{"formula": "ScAl", "sg": "Pm-3m", "case": "free-standing wire, 0.64 nm across and running along [110],, Al4Sc4 per period, 8 atoms in total", "xc": "RPBE on rescaled r²SCAN geometries", "maximum magnetic moment per atomic site [μB]": 0.18, "min. on-site moment μ_min (negative if antiparallel to μ_max) [μB]": 0.00, "net total of the atom-resolved magnetic moments (8-atom cell) [μB]": 0.60}